Calculated properties

Formula  System  Method  Remark  Result
β-Si3N4(0001) with 6.0 NH2 and 6.0 NH per nm²  reaction N-H* + Mn(EtCp)2 → N-Mn(EtCp)* + EtCpH (first ligand exchange), 1.50 nm² cell  transition-state theory on rev-vdW-DF2//r²SCAN+rVV10  r2SCAN+rVV10 missed its lab check on barriers; a higher saddle may lie on the way; a spin crossing wasn't calculated  log10 of the rate constant of crossing the barrier in s⁻¹ (from the adsorbed state, 100 °C) -15.2; log10 of the rate constant of crossing the barrier in s⁻¹ (from the adsorbed state, 200 °C) -9.1; log10 of the rate constant of crossing the barrier in s⁻¹ (from the adsorbed state, 300 °C) -5.1; log10 of the rate constant of crossing the barrier in s⁻¹ (from the adsorbed state, 400 °C) -2.3
α-cristobalite SiO2(101) with 4.9 single Si-OH groups per nm²  reaction O-Ni(C5H5)* + NH3 → O-Ni(NH2)* + CpH (co-reactant's ligand exchange; following O-H* + NiCp2 → O-Ni(C5H5)* + CpH; the grafted Ni is bonded to one O of the surface), 1.63 nm² supercell  transition-state theory on rev-vdW-DF2//r²SCAN+rVV10  r2SCAN+rVV10 missed its lab check on barriers; the products lie above the transition state  log10 of the rate constant of crossing the barrier in s⁻¹ (from the adsorbed state, 300 °C) -5.0; log10 of the rate constant of crossing the barrier in s⁻¹ (from the adsorbed state, 400 °C) -2.3
Ge(100)-(2×1), with one OH and one H on each dimer, and every OH on the same side of the row  etch step (*Ge)2(*GeH)Ge(OH) + HBr(g) → (*Ge)2(*GeH)GeBr + H2O(g) (HBr replacing OH), at the Ge that starts bonded to O at 1.80, Ge at 2.44, Ge at 2.45 and Ge at 2.52 Å, whose 1.80 Å bond breaks, 1.28 nm² cell  transition-state theory on HSE06-D3(BJ)//r²SCAN+rVV10  r2SCAN+rVV10 missed its lab check on barriers; a higher saddle may lie on the way; a proton is already shared or passed in the adsorbed state; the saddle covers only a later part of the step  log10 of the rate constant of crossing the barrier in s⁻¹ (from the adsorbed state, 25 °C) 8.7; log10 of the rate constant of crossing the barrier in s⁻¹ (from the adsorbed state, 250 °C) 10.5; log10 of the rate constant of crossing the barrier in s⁻¹ (from the adsorbed state, 600 °C) 11.5